Computed values

Within ωB97M-V//ωB97X-D3(BJ), gaseous COCl2 (name: carbonyl chloride) is found to have a O 2p share of the orbital emptied by vertical ionization of 57 %, a Cl 3p share of the orbital emptied by vertical ionization of 42 % and a root-mean-square radius of the orbital emptied by vertical ionization of 1.7 Å. Sr on Al's site in wurtzite AlN in P63mc was studied in DD-RSH-CAM, where its distance from the Sr atom to its nearest neighbour, N (charge -1) equals 2.28 Å and its displacement of the Sr atom from the lattice site (charge -1) equals 0.01 Å.